Calculations on thermal ALD of NbSi2 on Si-terminated NbSi2(10-12) from NbCl5, then SiH2I2 (doses: 10 Pa for 2 s then 100 Pa for 10 s, with 5 s purges) with a mean-field microkinetic model on rev-vdW-DF2 (worse than guessing on published processes) (remark: this model missed its lab check; some by-products' volatility is assumed; saturation is unsure, as dense layers rebuild the surface; no growth of NbSi2; that may be false, as this functional puts deposition too far uphill) yield a net Nb gain per ALD cycle at a substrate temperature of 100 °C of 0.00 atoms/nm² and a net Si gain per ALD cycle at a substrate temperature of 100 °C of 0.00 atoms/nm².